Crystal, Space group, observed, Functional, Remark, ΔHf [eV per atom]
Cu4MoSO10, Cm, -, SOGGA, doubtful: it includes the strain energy of another functional's geometry, -1.1
VIr2Se6, C2/m, -, GGA-PBEsol, -, -0.4
Hf5Ga, Cmmm, -, PET-MAD-S 1.6 (machine-learned potential), -, -0.1
CaMgSc2Zn4, R-3m, -, GGA-PBEsol, -, -0.2
CdZnSiGeAs4, I-4, -, HSE06 hybrid DFT, -, -0.2
NbNi3, P63/mmc, NbNi3 (δ): formation enthalpy -130 kJ/mol, r2SCAN+rVV10, doubtful: it includes the strain energy of another functional's geometry, -0.2
W6S8Te3Se, Cm, -, PET-OMat-S (machine-learned potential), doubtful: it includes the strain energy of another functional's geometry, -0.6
Sn3Se4S2, Cm, -, r2SCAN+rVV10, doubtful: it includes the strain energy of another functional's geometry, -0.5